Calculated properties

amorphous oxide with a metal composition of In:Ga:Zn = 5:1:3, O atom (bonded to 2 In and 2 Zn at 2.04 to 2.14 Å), non-defective cell, melt-quench realization 6
functional: LAK on r²SCAN geometries
remark: such values missed their lab check; a learned potential made the glass
quadrupole coupling C_Q of ¹⁷O: 4.22 MHz

amorphous oxide with a metal composition of In:Ga:Zn = 1:2:1, H atom (of a hydroxyl; nearest O at 0.973 and 2.24 Å; its O has Ga at 1.90 Å (which has 4 O), In at 2.27 Å (6 O), In at 2.60 Å (6 O)) at interstitial H (charge -1; as a hydroxyl; nearest metals Ga at 2.5 Å, In at 2.7 Å, In at 3.0 Å, Ga at 3.1 Å and Zn at 3.1 Å)
functional: LAK on r²SCAN geometries
remark: such values missed their lab check, which had only other elements; a learned potential made the glass; it may ionize in a larger cell; metals trap two of the electrons, and in HSE06 such forms are almost never as stable as charge +1
quadrupole coupling C_Q of ²H: 0.274 MHz
field-gradient asymmetry η: 0.06

the aqueous reaction SiF3(SiH2F) + H2O → SiH3F + SiF3(OH), undissociated molecules at 1 mol/L in pure water, no explicit solvent
functional: DLPNO-CCSD(T)/CBS//B3LYP-D4 plus ωB97M-V/SMD solvation
remark: checked against only a few measurements
Gibbs energy of reaction at 25 °C: -136.4 kJ/mol

superlattice of alternating (100) layers of anatase TiO<sub>2</sub> and HfO<sub>2</sub>, 2 and 1 cation planes in turn, stress-free, space group Imma, the ideal anatase cell's axes, single domain at 0 K and fixed strain
functional: r²SCAN+rVV10 with PBEsol's Born charges and ε∞
remark: this method missed its lab check; functionals give different space groups
mean static permittivity: 54.5
static permittivity normal to the layers: 48.9
static permittivity along a: 48.9
static permittivity along b: 90.5
static permittivity along c: 24.2

CHNH<sub>2</sub> on the Al-terminated (110) surface of D0₂₃ ZrAl<sub>3</sub>
functional: rev-vdW-DF2
net Bader charge on the adsorbate: -1.37 e
work function change on adsorption (one adsorbate per 1.47 nm²): -0.41 eV
highest harmonic wavenumber of the adsorbate: 3350 cm-1

amorphous Ga-Zn oxide (Ga:Zn = 5:1), O atom (bonded to 3 Ga; 2.62 Å from the defect) at interstitial H (charge +1; as a hydroxyl; nearest metals Ga at 2.3 Å, Ga at 2.5 Å, Zn at 2.6 Å, Ga at 2.6 Å and Zn at 3.1 Å)
functional: r2SCAN
remark: not checked against measurements; a learned potential made the glass; without the cell's charged background, about 0.2 eV higher per unit of positive charge; with the core hole its sign may differ
initial-state O 1s binding-energy shift (relative to its element's mean in the defect-free film): 0.45 eV
initial-state O 1s binding-energy shift (relative to the same atom without the defect): -0.02 eV

adsorbed Pd monomer on TiN(111) precovered with one monolayer of O in the positions of the next N atoms
functional: r²SCAN+rVV10
remark: an idealized termination
distance to the nearest O atom (at its lowest site): 2.34 Å
height above the clean surface's outermost atom (at its lowest site): 1.52 Å
Bader charge (at its lowest site): 0.39 e
magnitude of its Hirshfeld spin moment (at its lowest site): 0.00 μB

an Al dangling bond (backed by three N) with added NH2 near the interface of Si3N4 on the polar faces of Al0.25Ga0.75N, 0.7 Å into the Al0.25Ga0.75N from interface 1, the metal face, (0001), of Al0.25Ga0.75N against Si3N4
functional: r2SCAN
remark: one site in one model; shallow levels aren't counted; a lower structure may be missing; its depth differs with its charge
stable charge across the gap of Al0.25Ga0.75N: 0.00 e

adsorbate-free Ta(110), surface Ta atom (bonded to 10 Ta, and to Cl of the adsorbate; level with the adsorbate-free surface's top heavy atom; one of 3 alike) beside reacted SiMe3Cl (split into C3H9Si (on Ta) and Cl (on Ta)), adsorbed at an areal density of 0.81/nm²
functional: r²SCAN ΔSCF on r²SCAN+rVV10 geometries
remark: its lab check passed, but had no case like this; other products may be lower
core-level Ta 4f7/2 binding energy (from the Fermi level, calibrated to one measured line): 22.04 eV
core-level Ta 4f7/2 binding-energy shift (relative to the substrate's own line): 0.48 eV
initial-state part of the Ta 4f7/2 shift (relative to the substrate's own line): 0.60 eV
final-state (screening) part of the Ta 4f7/2 shift (relative to the substrate's own line): -0.12 eV

amorphous oxide with a metal composition of In:Ga:Zn = 1:3:2, Ga atom (neighbours O at 1.83, 1.89 and 1.93 Å; H at 1.55 Å; nearest metal Ga at 3.11 Å; 1.55 Å from the defect) at an O vacancy with one H 3.8 Å away (charge -1; as H on metal; the missing O was bonded to 3 Ga; the metals nearest to the vacant site are Ga at 1.4 Å, In at 2.1 Å, Zn at 2.4 Å, Ga at 3.3 Å and Ga at 3.4 Å)
functional: HSE06 ΔSCF on r²SCAN geometries
remark: not checked against measurements; a learned potential made the glass; metals trap two of the electrons, and in HSE06 such forms are almost never as stable as charge +1; without the cell's charged background, about 0.2 eV higher per unit of positive charge
core-level Ga 2p binding-energy shift (relative to its element's mean in the defect-free film): -0.27 eV

thermal ALD of CuAl on Al/Cu-terminated η2-CuAl(001) (axes b < c < a) from Cu(hfac)(vtms), then Al(N(CH3)2)3, then H2, doses: 10 Pa for 2 s then 100 Pa for 10 s then 100 Pa for 10 s, with 5 s purges, hfac: hexafluoroacetylacetonate, vtms: vinyltrimethylsilane, SiC5H12
functional: a mean-field microkinetic model on rev-vdW-DF2 (worse than guessing on published processes)
remark: this model missed its lab check; the precursor already loosens a ligand as it lands; the model has no sink for the precursor's carbon, so any that stays limits growth; saturation is unsure, as dense layers rebuild the surface; no growth of CuAl, with solid C favoured; that may be false, as this functional puts deposition too far uphill; the co-reactant alone keeps depositing its own metal; not yet steady
net Al growth per cycle (300 °C): 0.20 atoms/nm²
net Cu growth per cycle (300 °C): 0.11 atoms/nm²

aluminum in Fm-3m, random substitution of aluminum by niobium, defect-to-lattice-site ratio 2.9:100, frozen ions, orientationally averaged
functional: LDA + Kubo-Greenwood on PBEsol geometries
residual resistivity: 18.4 μΩ cm
residual resistivity per defect concentration: 6.4 μΩ cm per % of sites